DFT results

Within r²SCAN, HfPdAl2 (Cmcm) is found to have a unscreened plasma energy of free electrons of 4.05 eV, a least unscreened plasma energy over polarisations of 3.72 eV, a lowest plasmon of 16.14 eV, a sunlight absorbed by an opaque piece of 45 %, a daylight through a 10 nm film of 22 % and a width of hyperbolic range of 0.00 eV.
Within r²SCAN, Al4NiCa (No. 51) is found to have a unscreened plasma energy of free electrons of 3.32 eV, a least unscreened plasma energy over polarisations of 3.16 eV, a lowest plasmon of 14.69 eV, a sunlight absorbed by an opaque piece of 40 %, a daylight through a 10 nm film of 12 % and a width of hyperbolic range of 0.00 eV.
Ca5Ga (P4/mmm) was studied in r²SCAN, where its unscreened plasma energy of free electrons equals 3.56 eV, its least unscreened plasma energy over polarisations equals 3.47 eV, its lowest plasmon equals 9.54 eV, its plasmonic quality −ε1/ε2 at 633 nm equals 1.7, its sunlight absorbed by an opaque piece equals 28 % and its daylight through a 10 nm film equals 59 %.
Sn2AlAu2 (No. 36) was studied in r²SCAN, where its unscreened plasma energy of free electrons equals 3.76 eV, its least unscreened plasma energy over polarisations equals 2.51 eV, its lowest plasmon equals 13.08 eV, its plasmonic quality −ε1/ε2 at 633 nm equals 0.31, its sunlight absorbed by an opaque piece equals 37 % and its daylight through a 10 nm film equals 21 %.
Sc2MgTi (P4/mmm) was studied in r²SCAN, where its unscreened plasma energy of free electrons equals 1.92 eV, its least unscreened plasma energy over polarisations equals 1.52 eV, its lowest plasmon equals 5.26 eV, its plasmonic quality −ε1/ε2 at 633 nm equals 0.20, its sunlight absorbed by an opaque piece equals 42 % and its daylight through a 10 nm film equals 26 %.
Within r²SCAN+rVV10, BiSbP (No. 2) is found to have a unscreened plasma energy of free electrons of 2.87 eV, a least unscreened plasma energy over polarisations of 1.84 eV, a lowest plasmon of 15.85 eV, a sunlight absorbed by an opaque piece of 41 %, a daylight through a 10 nm film of 15 % and a width of hyperbolic range of 0.00 eV.
RuZr4Hf (No. 12) was studied in r²SCAN, where its unscreened plasma energy of free electrons equals 3.02 eV, its least unscreened plasma energy over polarisations equals 2.79 eV, its lowest plasmon equals 16.75 eV, its sunlight absorbed by an opaque piece equals 40 %, its daylight through a 10 nm film equals 19 % and its width of hyperbolic range equals 0.00 eV.
Within r²SCAN, Zn4MgY3 (No. 166) is found to have a unscreened plasma energy of free electrons of 3.58 eV, a least unscreened plasma energy over polarisations of 3.22 eV, a lowest plasmon of 12.87 eV, a sunlight absorbed by an opaque piece of 43 %, a daylight through a 10 nm film of 25 % and a width of hyperbolic range of 0.00 eV.
Within r²SCAN, GaNiCoTi (No. 216) is found to have a unscreened plasma energy of free electrons of 3.06 eV, a lowest plasmon of 16.16 eV, a sunlight absorbed by an opaque piece of 51 %, a daylight through a 10 nm film of 20 % and a mean interband ε2 from 800 to 2500 nm of 13.
Within r²SCAN, HfTi5Fe6 (Cmmm) is found to have a unscreened plasma energy of free electrons of 3.50 eV, a least unscreened plasma energy over polarisations of 3.31 eV, a lowest plasmon of 10.28 eV, a sunlight absorbed by an opaque piece of 45 %, a daylight through a 10 nm film of 11 % and a width of hyperbolic range of 0.00 eV.
Within r²SCAN+rVV10, Bi4Y3La (No. 65) is found to have a unscreened plasma energy of free electrons of 1.83 eV, a lowest plasmon of 12.85 eV, a sunlight absorbed by an opaque piece of 59 %, a daylight through a 10 nm film of 32 %, a width of hyperbolic range of 0.00 eV and a mean interband ε2 from 800 to 2500 nm of 9.4.
Within r²SCAN, Rh5Y3Si2 (No. 127) is found to have a unscreened plasma energy of free electrons of 3.96 eV, a least unscreened plasma energy over polarisations of 1.87 eV, a lowest plasmon of 17.06 eV, a plasmonic quality −ε1/ε2 at 633 nm of 0.10, a sunlight absorbed by an opaque piece of 44 % and a daylight through a 10 nm film of 37 %.